Simulation summary

low-density amorphous structure of InGaZnO4 at 5.53 grams per cubic centimetre, O atom (bonded to 1 In and 2 Ga; 3.33 Å from the defect) at an O vacancy holding one H (charge -1; as H on metal; the missing O was bonded to 2 In, 1 Ga and 1 Zn; nearest metals Zn at 1.9 Å, Ga at 2.0 Å, In at 2.6 Å, In at 2.8 Å and Ga at 3.2 Å) by HSE06 on r2SCAN geometries (remark: such values missed their lab check; a learned potential made the glass; metals trap two of the electrons, and in HSE06 such forms are almost never as stable as charge +1) => ¹⁷O quadrupolar coupling constant C_Q 4.94 MHz